DFT results

According to r²SCAN+rVV10, Ta6CN2 (P312) (partner: Mg(0001)) has a work of adhesion to Mg(0001) by r2SCAN+rVV10 of 3.38 J/m².

At the r²SCAN+rVV10 level, Y5C2Te3 (P-6m2) (partner: Mg(0001)) shows a work of adhesion to Mg(0001) by r2SCAN+rVV10 of 1.56 J/m².

According to r²SCAN+rVV10, LiHo2Pt3 (C2/m) has a work of adhesion to Mg(0001) by r2SCAN+rVV10 of 1.83 J/m², an energy of the interface with Mg(0001) by r2SCAN+rVV10 of 0.21 J/m² and a wetting ratio with Mg(0001) by r2SCAN+rVV10 of 1.29.

At the r²SCAN+rVV10 level, IrAl3 (P6_3/mmc) (partner: Mg(0001)) shows a work of adhesion to Mg(0001) by r2SCAN+rVV10 of 1.76 J/m², a wetting ratio with Mg(0001) by r2SCAN+rVV10 of 1.24 and an energy of the interface with Mg(0001) by r2SCAN+rVV10 of 0.67 J/m².

According to r²SCAN+rVV10, PaAl3 (P6_3/mmc) (partner: Mg(0001)) has a work of adhesion to Mg(0001) by r2SCAN+rVV10 of 1.93 J/m², a wetting ratio with Mg(0001) by r2SCAN+rVV10 of 1.36 and an energy of the interface with Mg(0001) by r2SCAN+rVV10 of 0.42 J/m².

According to r²SCAN+rVV10, HoPtAl2 (Cmcm) (partner: Mg(0001)) has a work of adhesion to Mg(0001) by r2SCAN+rVV10 of 2.00 J/m².

According to r²SCAN+rVV10, Hf6NiAlSb (I4cm) has a work of adhesion to Mg(0001) by r2SCAN+rVV10 of 2.19 J/m² and a wetting ratio with Mg(0001) by r2SCAN+rVV10 of 1.55.

According to r²SCAN+rVV10, SrThN2 (R-3m) (partner: Mg(0001), face: (0 0 1)) has a work of adhesion to Mg(0001) by r2SCAN+rVV10 of 0.62 J/m², a wetting ratio with Mg(0001) by r2SCAN+rVV10 of 0.43 and an energy of the interface with Mg(0001) by r2SCAN+rVV10 of 1.56 J/m².

At the r²SCAN+rVV10 level, X2-Y2SiO5 (C2/c) shows a work of adhesion to Mg(0001) by r2SCAN+rVV10 of 0.71 J/m², an energy of the interface with Mg(0001) by r2SCAN+rVV10 of 1.28 J/m² and a wetting ratio with Mg(0001) by r2SCAN+rVV10 of 0.50.

According to r²SCAN+rVV10, rocksaline MgMoN2 has a work of adhesion to Mg(0001) by r2SCAN+rVV10 of 1.14 J/m².

According to r²SCAN+rVV10, Ti4Tc2O (Fd-3m) (partner: Mg(0001)) has a work of adhesion to Mg(0001) by r2SCAN+rVV10 of 3.08 J/m².

At the r²SCAN+rVV10 level, MgBe2N2 (P-3m1) (partner: Mg(0001)) shows a work of adhesion to Mg(0001) by r2SCAN+rVV10 of 0.46 J/m².